Calculations on one H2 molecule on free-standing graphene with a divacancy whose 4 rim atoms each carry one H (at the transition state for passing through) with r²SCAN+rVV10 yield a highest harmonic normal-mode frequency of the guest with all host atoms fixed of 4235 1/cm, an ω_harm of the guest (2nd highest mode, fixed sheet) of 1049 1/cm, a 3rd highest harmonic wavenumber of the guest with the sheet frozen of 954 1/cm, a 4th highest harmonic wavenumber of the guest species (membrane atoms fixed) of 728 1/cm, a 5th highest harmonic wavenumber of the guest species (membrane atoms fixed) of 165 1/cm and a ν_imag along the path (sheet atoms frozen) of 465 1/cm.
With r²SCAN+rVV10, we obtain for one F atom on free-standing graphene with a divacancy rebuilt as three pentagons and three heptagons (at the transition state for permeation) (remark: bonds of the sheet break open) a highest harmonic normal-mode frequency of the guest with all host atoms fixed of 870 1/cm, an ω_harm of the guest (2nd highest mode, fixed sheet) of 592 1/cm and a harmonic wave number of the guest with the sheet clamped, 3rd highest mode, imaginary as negative of -246 1/cm.
Calculations on one Si atom on free-standing graphene with a divacancy rebuilt as three pentagons and three heptagons (where the atom lands) with r²SCAN+rVV10 yield a highest harmonic normal-mode frequency of the guest with all host atoms fixed of 425 1/cm, an ω_harm of the guest (2nd highest mode, fixed sheet) of 179 1/cm and a 3rd highest harmonic wavenumber of the guest with the sheet frozen of 179 1/cm.